Simulation summary

Compound & Symmetry & System & Theory & Average displacement of first-nearest-neighbor atoms away from the defect site [Å] & Largest atomic shift in the host crystal [Å] \\
\hline
Be$_{24}$HfMn & C2/m, #12 & neutral antisite Hf on the Be sublattice (site 6 of 10), calculated in a cell of 26 atoms & GGA-PBE & 0.252 & 0.962 \\